Task: estimate the one-shot HSE06 on r2SCAN+rVV10 orbitals and geometries result for a slab model of the orthorhombic Pca21 Hf0.5Zr0.5O2 (001) surface (free-standing, 6 cation layers) (P ∥ c, alt. Hf/Zr planes, F⁻ ads. on (+) face, O swapped for F on (−) face, 1 each per 26 Å²) (remark: this method missed its lab check; the k-mesh can miss a band edge).
Answer: IP (bulk VBM, P⁺ surface) 7.52 eV and ionisation energy from the bulk band edge (polarisation's negative face) 8.45 eV